DFT results

According to r2SCAN+rVV10, D03 Cu₃Sb has a magnetization M of 0.00 μB per atom. At the r2SCAN+U+rVV10 level, MnTcBr₆ (No. 44) shows a magnetization M of 0.00 μB per atom. According to DFT-PBE, Sr₂HfZrO₆ (No. 225) has a volume per atom of 14.4 Å^3/atom. At the r2SCAN+rVV10 level, CrOCl (No. 59) shows a shear modulus of 35.7 GPa and an E of 86.6 GPa. According to DFT-r2SCAN, trigonal K₂SiH₆ has a magnetization M of 0.00 μB per atom. According to r2SCAN+U, Mn2O(AsO4) (C2/c) (remark: the magnetic order is undecided) has a magnetization M of 0.12 μB per atom. According to DFT-HSE06, HfTi₂N₃Cl₃ (No. 41) has a computed smallest direct gap of 2.02 eV. According to DFT-r2SCAN, CaYON (No. 123) has a volume per atom of 14.3 Å^3/atom.